Computed values

With harmonic transition-state theory on r2SCAN+rVV10//rev-vdW-DF2, we obtain for H₂* → 2 H* on Ir(111) (remark: the same calculation in rev-vdW-DF2 missed its lab check on barriers; a stray imaginary mode, so a lower structure may lie near; the saddle is mainly another motion than the bond's breaking) a base-10 logarithm of the forward reaction rate constant in s⁻¹ at 200 °C of 11.3, a base-10 logarithm of the forward reaction rate constant in s⁻¹ at 300 °C of 11.3, a base-10 logarithm of the forward reaction rate constant in s⁻¹ at 400 °C of 11.3, a log10 of the backward rate constant in site⁻¹ s⁻¹ at 300 °C and unit coverages of 4.4 and a log10 of the reaction probability per gas-surface collision at 300 °C of -0.2.